Calculated properties

orthorhombic MnFe3PtNi3 (Imm2)
functional: GGA-PBEsol
volume: 11.5 Å³ per atom